DFT results

Within GGA-PBEsol, ScBi3V2O9 [C2/m] is found to have an average volume per atom of 12.5 Å³ per atom.

ZrPtS4 [P2/m] was studied in r2SCAN+D3(BJ), where its average volume per atom equals 20.6 Å³ per atom.

H4GeNCl3 [R3] was studied in LDA (remark: doubtful: it relaxed to a cell whose proportions differ from the given one's by over 8%), where its average volume per atom equals 15.0 Å³ per atom.

HfSi3O8 [P2/m] was studied in PET-OMat-S (machine-learned potential), where its average volume per atom equals 9.1 Å³ per atom.

Co3Zn2Si [P-3m1] was studied in optPBE-vdW, where its average volume per atom equals 11.5 Å³ per atom.

Within mBEEF, ordered Zn0.5Cd0.5CsF3 [P4/mmm] (at 3 GPa) is found to have an average volume per atom of 16.5 Å³ per atom.

Within MEAM (force field), FeMn3Ni3 [R3m] is found to have an average volume per atom of 11.7 Å³ per atom.

Within r²SCAN, ordered In2Se0.5S0.5 [Amm2] (+0.5% isotropic strain within the (001) plane) is found to have an average volume per atom of 26.0 Å³ per atom.